Simulation summary

formula, space group, system, method, remark, result
oxygen vacancy near the GeO₂/Ge(001) interface, -, "2.5 Å into the amorphous GeO2 from interface 2, at a site bonded to 2 Ge", HISS, one site in one model; not converged with the cell's size; the same calculation in HSE06 missed its lab check, effective correlation energy U (charge +1) 0.14 eV; effective correlation energy U (charge 0) 1.99 eV
gaseous ZrCpBr⁻, -, "quartet, anion of: bromo(cyclopentadienyl)zirconium", ωB97M-V//ωB97X-D3(BJ), "the doublet is spin-contaminated, so the true gap may differ much; a ground state's spin is unsure", electronic energy of the doublet relative to the quartet -0.01 eV
α-quartz silica, "P3₂21, no. 154", "(Mg_Si–Mg_Si) defect complex, charge 0", r2SCAN meta-GGA, such values missed their lab check, initial-state Si 2p binding-energy shift from the perfect crystal (one atom 4.4 Å from the defect's centre) 0.37 eV; initial-state O 1s binding-energy shift from the perfect crystal (one atom 4.8 Å from the defect's centre) 1.05 eV; initial-state O 1s binding-energy shift from the perfect crystal (one atom 4.9 Å from the defect's centre) 0.79 eV
amorphous In-Ga-Zn-O (In:Ga:Zn = 4:1:1), -, "O atom (bonded to 3 In; 1.95 Å from the defect) at interstitial H (charge +1; as a hydroxyl; nearest metals In at 2.7 Å, In at 2.7 Å, In at 2.8 Å, In at 3.0 Å and In at 3.1 Å)", HSE06 on r2SCAN geometries, such values missed their lab check; a learned potential made the glass; the structure isn't a minimum in HSE06; includes a lasting rearrangement of the glass, quadrupole coupling C_Q of ¹⁷O 4.46 MHz
"O-precovered Ru(0001) (0.25 ML, hcp sites, 2×2)", -, "F atom (bonded to Ru of the surface; one of 2 alike) of reacted SF6 (split into F3S (with no bond to the surface) and 3 × F (on Ru)), coverage 0.99 per nm²", r2SCAN ΔSCF on r2SCAN+rVV10 geometries, "its lab check passed, but had no case like this; other products may be lower", "core-level F 1s binding energy (from the Fermi level, calibrated to one measured line) 683.00 eV"
an isolated pair of neutral Ga and Cs atoms, -, "lowest electronic state found, relative to the separate atoms", scalar-relativistic LDA, not checked against measurements, interaction energy (1.3 Å apart) 56.77 eV; interaction energy (1.4 Å apart) 39.19 eV; interaction energy (1.5 Å apart) 27.13 eV; interaction energy (1.6 Å apart) 18.81 eV; interaction energy (1.8 Å apart) 8.986 eV; interaction energy (2 Å apart) 4.114 eV
isolated Na⁰–Bi⁰ atom pair, -, "lowest electronic state found, classical scattering by the repulsive part of the potential, by centre-of-mass energy", scalar-relativistic MP2, "not checked against measurements; less sure, as one determinant describes the pair poorly", momentum-transfer cross section (at 300 eV) 2.43 Å²; momentum-transfer cross section (at 1000 eV) 1.24 Å²; momentum-transfer cross section (at 3000 eV) 0.612 Å²
amorphous In-Ga-Zn oxide (In:Ga:Zn = 1:4:1), -, "O atom (bonded to 1 In, 1 Ga and 1 Zn; 3.32 Å from the defect) at interstitial H (charge +1; as a hydroxyl; nearest metals Ga at 2.4 Å, Ga at 2.6 Å, In at 2.6 Å, Ga at 2.8 Å and Ga at 2.9 Å)", r2SCAN meta-GGA, such values missed their lab check; a learned potential made the glass; includes a lasting rearrangement of the glass, quadrupole coupling C_Q of ¹⁷O 5.29 MHz; field-gradient asymmetry η 0.53
reaction Ni(CH2CHCH)* → Ni* + CH2CHCH* on Ni-terminated δ-Ni2Si(100) (axes b < a < c), -, -, optB88-vdW//rev-vdW-DF2, the same calculation in rev-vdW-DF2 missed its lab check; the saddle has no imaginary mode on a rigid slab, activation barrier from the adsorbed reactant 0.36 eV
gas-phase dissociative ionization e⁻ + MoCp2(OMe) → MoCp(OMe)⁺ + Cp + 2 e⁻, -, -, ωB97M-V//ωB97X-D3(BJ), not checked against measurements, thermochemical threshold energy at 0 K 9.23 eV
(110) silicon with a SiO₂ overlayer, -, "Si dangling bond (backed by three Si, a centre of the Pb family) near the interface, 0.8 Å into the Si from interface 2, total charge 0, reaction: Si• + H2 → Si-H + H", r2SCAN+rVV10 + transition-state theory with a kT/h prefactor, "one path at one site in one model; the released atom ends up bonded, not free; the same calculation in HSE06 missed its lab check", log10 of the zero-point-corrected forward rate per second (at 125 °C) 1.5; log10 of the zero-point-corrected forward rate per second (at 400 °C) 6.4; log10 of the zero-point-corrected reverse rate per second (at 125 °C) 10.8; log10 of the zero-point-corrected reverse rate per second (at 400 °C) 11.9
amorphous In-Ga-Zn oxide (In:Ga:Zn = 5:1:6), -, "O atom (bonded to 1 In, 1 Ga and 1 Zn; 3.03 Å from the defect) at interstitial H (charge +1; as a hydroxyl; nearest metals Zn at 2.4 Å, Zn at 2.4 Å, In at 2.5 Å, Zn at 2.8 Å and In at 2.9 Å)", r2SCAN meta-GGA, such values missed their lab check; a learned potential made the glass, quadrupole coupling C_Q of ¹⁷O 4.93 MHz; field-gradient asymmetry η 0.78